Task: estimate the rev-vdW-DF2 result for the reaction IrCl(CO)2* → IrCl(CO)* + CO* on Ir(111).
Answer: length of the breaking Ir-C bond in the transition state 3.17 angstrom, ν‡ (magnitude of the imaginary frequency, fixed slab) 123 cm^-1, net charge on the adsorbate at the saddle point (Bader partitioning) -0.28 e and ZPE(TS) − ZPE(reactant state) -0.02 eV